crystal  symmetry  case  method  result
HfZr2Ga2(100) slab  P4/mbm, tetragonal  3.6-Å-thick slab  DFT (r2SCAN)  average nearest-neighbor distance 2.774 angstrom; distance between the top and bottom atomic planes of the slab 2.109 angstrom; shortest interatomic contact 2.660 angstrom
Ti5C4O  R-3m, rhombohedral  neutral C monovacancy (site 1 of 2), 40-atom host supercell, chemical potentials taken from the elemental phases  r²SCAN+rVV10  E_f 1.8 eV
Th2Pd2In  P4/mbm  neutral Th-on-Pd antisite, 30-atom cell  DFT (r2SCAN)  DOS within ~0.4 eV of E_F 0.696 states/eV per atom
Hf3Zr3AuSb2(10-10) slab  P-62m, hexagonal  20.0-Å-thick slab  DFT (r2SCAN)  electron work function 4.0 eV